{"compound": "CsNa5As2", "space_group": "Immm", "method": "r2SCAN+rVV10", "magnetic moment per atom [Bohr magnetons per atom]": 0.00}
{"compound": "TmBS3", "space_group": "P63/m", "method": "HSE06", "remark": "4f moments left out", "magnetic moment per atom [Bohr magnetons per atom]": 0.00}